We ran vdW-DF-C09 on the (001) Au2LaNi surface in Cmcm (11.2 Å thin film) and found that its calculated band gap Eg is 0.00 eV.
We ran GFN1-xTB (tight binding) on a neutral Ge vacancy (site 11 of 14) in SnGe7 in Pm (32-atom cell) and found that its density of electronic states g(E) within roughly 0.4 eV on either side of the Fermi level is 0.261 states/eV per atom.